Computed values

We ran HSE on Ta8Ni3Pt (space group I4122) (remark: doubtful: it includes the strain energy of another functional's geometry) and found that its energy relative to the ordered P422 structure is 3.020 meV atom⁻¹.